monoclinic Au2Pd3Sn2 intermetallic (#12) by r²SCAN -> density of states N(E) averaged over approximately E_F ± 0.2 eV 0.300 states/eV per atom
PtPd2Te6 (R-3), (10-10) surface, 8.1 Å film by GGA-PBEsol -> density of states N(E) averaged over approximately E_F ± 0.2 eV 0.558 states/eV per atom
trigonal Mo2Cr intermetallic (#164), (0001) slab, t_film = 7.9 Å by r²SCAN -> density of states N(E) averaged over approximately E_F ± 0.2 eV 0.836 states/eV per atom
Sr5Si4 (strontium silicide), (010) thin film, thickness t ≈ 7 Å by mBEEF -> density of states N(E) averaged over approximately E_F ± 0.2 eV 0.547 states/eV per atom
tetragonal Ir8Rh intermetallic (#139) by optB88-vdW -> density of states N(E) averaged over approximately E_F ± 0.2 eV 0.939 states/eV per atom
orthorhombic NiBi intermetallic (#63), (100) slab, t_film = 3.7 Å by MS-PBEl (remark: doubtful) -> density of states N(E) averaged over approximately E_F ± 0.2 eV 0.666 states/eV per atom
tetragonal Sc3RuAg2 intermetallic (#123) by TASK -> density of states N(E) averaged over approximately E_F ± 0.2 eV 0.563 states/eV per atom
tetragonal ThZn4 intermetallic (#139), (100) slab, t_film = 4.2 Å by r²SCAN (remark: doubtful) -> density of states N(E) averaged over approximately E_F ± 0.2 eV 0.651 states/eV per atom
monoclinic Ta2Pd4Au3 intermetallic (#12), (100) slab, t_film = 8.4 Å by DFT-LDA -> density of states N(E) averaged over approximately E_F ± 0.2 eV 0.524 states/eV per atom
tetragonal ScPtIn2 intermetallic (#139), (100) slab, t_film = 9.0 Å by r²SCAN (remark: doubtful) -> density of states N(E) averaged over approximately E_F ± 0.2 eV 0.492 states/eV per atom
monoclinic Ti4MoBi intermetallic (#12) by r2SCAN+SOC -> density of states N(E) averaged over approximately E_F ± 0.2 eV 0.587 states/eV per atom
orthorhombic Mg8Pd2Sn3 intermetallic (#65), (100) slab, t_film = 8.7 Å by r2SCAN+rVV10 (remark: doubtful) -> density of states N(E) averaged over approximately E_F ± 0.2 eV 0.345 states/eV per atom